formula; symmetry; case; functional; remark; result
tetragonal VTiGe; P4/nmm, no. 129; Si incorporated on the Ge sublattice (Si_{Ge}), site fraction 1/8; GGA-PBEsol; -; density of states N(E) averaged over approximately EF ± 0.4 eV 0.593 states/eV per atom
Hf4Zr2C3O2; C2; -; LDA; -; density of states N(E) averaged over approximately EF ± 0.4 eV 0.289 states/eV per atom
monoclinic GaNi4Y4; C2/m, no. 12; -; GGA-PBEsol; -; density of states N(E) averaged over approximately EF ± 0.4 eV 0.835 states/eV per atom
hexagonal AlCrZrC; P-6m2, no. 187; neutral Al vacancy (V_{Al}) (18-fold site), 32-atom simulation cell; r²SCAN; -; "density of states N(E) averaged over approximately EF ± 0.4 eV 0.401 states/eV per atom; spin polarization ratio near the Fermi energy 12.50 %; total spin moment per cell 15.55 Bohr magnetons; maximum local spin moment 2.155 Bohr magnetons"
Y4CuSn8; Pmm2; La substituting for Y (site 2 of 4), 1 in 8; r²SCAN+rVV10+SOC; -; density of states N(E) averaged over approximately EF ± 0.4 eV 0.357 states/eV per atom
InAl8; I4/mmm; neutral In-on-Al antisite (next to 10 Al and 2 In), 27-atom cell; r²SCAN; doubtful; density of states N(E) averaged over approximately EF ± 0.4 eV 0.417 states/eV per atom
rhombohedral Sc2SiTe; R-3m, no. 166; As incorporated on the Si sublattice (As_{Si}), site fraction 1/7; r²SCAN; -; density of states N(E) averaged over approximately EF ± 0.4 eV 0.199 states/eV per atom
orthorhombic CoNbTa; Fmmm, no. 69; Zn incorporated on the Co sublattice (Zn_{Co}), site fraction 1/12; BEEF-vdW; -; density of states N(E) averaged over approximately EF ± 0.4 eV 1.025 states/eV per atom
HfNb2VN4; P3m1; neutral N vacancy (next to 3 Hf, 1 N and 3 V), 32-atom cell; SCAN; -; density of states N(E) averaged over approximately EF ± 0.4 eV 0.365 states/eV per atom
orthorhombic Pd3S; Cmcm, no. 63; Te incorporated on the S sublattice (Te_{S}), Te doping level: 25%; optPBE-vdW; -; density of states N(E) averaged over approximately EF ± 0.4 eV 0.639 states/eV per atom
Sr2Ir3PtGa4; P-4m2; Al substituting for Ga (site 1 of 3), 1 in 16; r²SCAN; -; density of states N(E) averaged over approximately EF ± 0.4 eV 0.354 states/eV per atom
monoclinic Zn7Pd2Sc3; C2/m, no. 12; -; r²SCAN+SOC; -; density of states N(E) averaged over approximately EF ± 0.4 eV 0.687 states/eV per atom
monoclinic Zn9Hf2Sc; C2/m, no. 12; -; HSE; -; density of states N(E) averaged over approximately EF ± 0.4 eV 0.490 states/eV per atom
tetragonal SnNi3; I4/mmm, no. 139; -; r²SCAN+SOC; -; density of states N(E) averaged over approximately EF ± 0.4 eV 0.892 states/eV per atom
tetragonal Cu3MgBa2As4; P-4m2, no. 115; neutral Cu vacancy (V_{Cu}) (5-fold site), 30-atom simulation cell; GGA-PBEsol; -; density of states N(E) averaged over approximately EF ± 0.4 eV 0.278 states/eV per atom
tetragonal Ni3IrHf2Si4; P-4m2, no. 115; Zr incorporated on the Hf sublattice (Zr_{Hf}), site fraction 1/8; r²SCAN; -; density of states N(E) averaged over approximately EF ± 0.4 eV 0.317 states/eV per atom